NaNb2WO8 (space group P-1) by r2SCAN+U → abs(m_spin) on W (SOC) 0.37 μ_B
La8Co3Pt2 (space group C2/m, No. 12) by r2SCAN → volume per atom 30.1 A^3/atom
BaIr2Si2 (space group I4/mmm) by r2SCAN → ħω_p 3.37 eV, square root of the mean-square Fermi velocity 6.63 ×10⁵ m/s, resistivity–mean free path product (ρλ) 29.6 ×10⁻¹⁶ Ω m², minimum plasma frequency 2.88 eV, maximum plasma frequency 4.18 eV, ρλ product along the best axis 22.1 ×10⁻¹⁶ Ω m²
Na3Cu2SbO6 (space group C2/m, No. 12) by r2SCAN+U → average volume of sodium atoms by Bader partitioning 7.8 Å3, average volume of copper atoms by Bader partitioning 9.9 Å3, average volume of antimony atoms by Bader partitioning 9.1 Å3, average volume of oxygen atoms by Bader partitioning 13.7 Å3
Ca2Ir3ZnGe4 (space group P-4m2) by r2SCAN → Zn quadrupolar coupling magnitude 6.58 MHz, highest pure quadrupole resonance frequency of zinc 1.97 MHz
CaTiVIr2 (space group I-4m2, No. 119) by r2SCAN → resistivity × MFP, worst axis 16.4 ×10⁻¹⁶ Ω m²
C12H9MnO3S (space group P2_1/m, No. 11) by r2SCAN+rVV10 → S quadrupolar coupling magnitude 24.8 MHz, highest pure quadrupole resonance frequency of sulfur 12.4 MHz
C2H4K2N8O2 (space group P2_1/c, No. 14) by r2SCAN+rVV10 → E_hull 174 meV/atom, crystal binding energy relative to isolated atoms 4.40 eV per atom, mass density 2.03 g/cm3
Mg4RhCu (space group I422, No. 97) by r2SCAN → L* value 84, redness (a*) 1, CIE b* 2, C* value in CIELAB color space 2
Na2BaCeCl8 (space group P2/m) by r2SCAN → r²SCAN bandgap excluding SOC 0.53 eV
NiCu (space group Pnma, No. 62) by r2SCAN → resistivity × MFP, worst axis 12.1 ×10⁻¹⁶ Ω m², current spin polarisation P 77 %
Ta3PtN (space group Cmcm, No. 63) by r2SCAN (remark: metallic, and in good metals electrons carry most of the heat) → ratio of bulk modulus to shear modulus 4.47, longitudinal elastic wave velocity (vl) 4.61 km/s, shear-wave speed cs 1.91 km/s, average sound speed v_avg 2.17 km/s, Debye temp. 263 K, minimum phonon thermal conductivity 0.78 W/m-K